Formula, Space group, Case, Functional, Result
(0 0 1)-oriented AgScSe2 surface, "P2_12_12_1, orthorhombic", 13.1 Å film, DFT-LDA, electron affinity 5.38 eV
GeNi3S4, "I-42m, tetragonal", -, DFT-LDA, density of states within about 0.4 eV of the Fermi level 0.742 states/eV per atom